First-principles data

We ran MACE-MPA-0 (machine-learned potential) on HfZrPdPtSi2 [Pmc21] and found that its volume is 16.4 Å³ per atom.
We ran PBE on a (001) film of ZrO2 (about 14 Å thick, with Se for the outermost O) and found that its ionization energy is 6.22 eV.